Simulation summary

PW91 run on Si2CGe (R3m) finished: theoretical bandgap energy = 0.00 eV
DFT (PBEsol) run on SnSiO4(100) (Pmn2_1), 6.0 Å film (remark: doubtful: the cells may differ in a second way, such as a distortion that only some of them made, so their differences needn't come from the stated change) finished: theoretical bandgap energy = 1.14 eV
HSE06+D3(BJ)-ATM run on antifluorite Li2S (Fm-3m) finished: theoretical bandgap energy = 4.34 eV
DFT (PBEsol) run on In5P4Sb(11-20) (R3m), 4.2 Å film finished: theoretical bandgap energy = 1.60 eV